Computed values

With r2SCAN+SOC, we obtain for a (110)-oriented tetragonal MoPt2Ag surface in P4/mmm, tetragonal (7.9-Å-thick slab) an average DOS within approximately ±0.2 eV of the Fermi level of 0.680 states/eV per atom.
With optB88-vdW, we obtain for the (10-11) surface of HfV6Sn6 in P6/mmm (8.3 Å film) an average DOS within approximately ±0.2 eV of the Fermi level of 0.731 states/eV per atom.
Calculations on a (100)-oriented orthorhombic Ba3Al4 surface in Immm, orthorhombic (11.4-Å-thick slab) with LDA yield an average DOS within approximately ±0.2 eV of the Fermi level of 1.050 states/eV per atom.
With r²SCAN, we obtain for a (100)-oriented orthorhombic HfCrSi surface in Pnma, orthorhombic (13.3-Å-thick slab) (remark: doubtful) an average DOS within approximately ±0.2 eV of the Fermi level of 0.476 states/eV per atom, a spin polarization near the Fermi level of -5.22 % and a largest on-site spin moment of 3.478 μB.
With r2SCAN+rVV10, we obtain for tetragonal Ta3Te2 in I4/mmm, tetragonal an average DOS within approximately ±0.2 eV of the Fermi level of 0.458 states/eV per atom.
With SOGGA, we obtain for a (010)-oriented monoclinic tungsten diphosphide surface (9.4-Å-thick slab) an average DOS within approximately ±0.2 eV of the Fermi level of 0.458 states/eV per atom.
With PBEsol, we obtain for tetragonal MgSc2Au2 in P4/mbm, tetragonal an average DOS within approximately ±0.2 eV of the Fermi level of 0.837 states/eV per atom.
With HSE06, we obtain for a (10-10)-oriented hexagonal Zr3FeAl3Si2 surface in P-62m, hexagonal (5.7-Å-thick slab) an average DOS within approximately ±0.2 eV of the Fermi level of 0.474 states/eV per atom.